Calculated properties

compound; system; theory; remark; ¹⁷O quadrupolar coupling constant C_Q [MHz]
low-density amorphous structure of InGaZnO4 at 5.24 grams per cubic centimetre; "O atom (bonded to 2 Ga and 1 Zn; 3.79 Å from the defect) at an O vacancy holding two H (charge +2; as one H on metal and a hydroxyl; the missing O was bonded to 2 In and 2 Zn; nearest metals In at 2.0 Å, In at 2.2 Å, Zn at 2.2 Å, Zn at 2.3 Å and Ga at 3.4 Å)"; LAK on r2SCAN geometries; "such values missed their lab check; a learned potential made the glass"; 4.35